Calculated properties

the RPA on formation and cohesion (on r²SCAN's orbitals) run on monoclinic C2Hf8O in C2/m finished: formation energy in the random phase approximation = -0.83 eV/atom, RPA cohesive energy = 6.96 eV/atom
G0W0 with spin-orbit coupling run on rhombohedral BiLa3O6 in R-3 finished: calculated bandgap energy = 4.14 eV